monoclinic Ba7Cd2Zn4Hf4O21 (C2/m, #12) / r2SCAN / B0 131 GPa
orthorhombic strontium ruthenium oxide (Sr2Ru2O7) (Cmc2_1, #36) / HSE06, on the structure from r2SCAN, of the electrons alone, at long wavelengths / optical refractive index 2.607 / birefringence δ 0.269
HgBe4Te4 (R3m) / r2SCAN / formation enthalpy -0.37 eV atom⁻¹
chalcopyrite-type zinc germanium diphosphide / r2SCANh / magnetic moment per atom 0.00 Bohr magnetons per atom